r2SCAN+rVV10 run on Mo(110) surface carrying 10.7 adsorbed nitrogen atoms per nm², with no termination before adsorption, 0.84 nm² supercell (remark: a rebuilt layer, which a real surface needn't reach; from a provisional projection) finished: mean ICOHP of the intact back bonds to Mo before the modification (surface Mo bonded to 1 N of the added atoms) = -2.08 eV, mean ICOHP of the intact back bonds to Mo after the modification (surface Mo bonded to 1 N of the added atoms) = -1.82 eV
r2SCAN+rVV10 run on monolayer MoS2 with 11.5 Cl per nm² adsorbed, 1.40 nm² supercell (remark: a rebuilt layer, which a real surface needn't reach; from a provisional projection) finished: mean ICOHP of the intact back bonds to Mo before the modification (surface S bonded to 1 Cl of the added atoms) = -3.46 eV, mean ICOHP of the intact back bonds to Mo after the modification (surface S bonded to 1 Cl of the added atoms) = -3.39 eV
r2SCAN+rVV10 run on HF-treated MoO3(010) (alpha phase, bare before treatment, 7.0 molecules adsorbed per nm²), 1.29 nm² supercell (remark: a rebuilt layer, which a real surface needn't reach; from a provisional projection; the slab may be too thin) finished: mean ICOHP of the intact back bonds to Mo before the modification (surface O bonded to 1 H of the added atoms) = -5.20 eV, mean ICOHP of the intact back bonds to Mo after the modification (surface O bonded to 1 H of the added atoms) = -5.36 eV